Simulation summary

formula & symmetry & functional & remark & result \\
\hline
TaSiC$_2$ & P6$_3$mc, No. 186 & PET-MAD-S 1.6 (machine-learned potential) & without LO-TO splitting & highest phonon wavenumber at q = 0 (without LO–TO splitting) 780 cm⁻¹ \\
Mn5Si3-type Y$_5$Si$_3$ & - & AM05 & - & average DOS within approximately ±0.4 eV of the Fermi level 0.677 states/eV per atom \\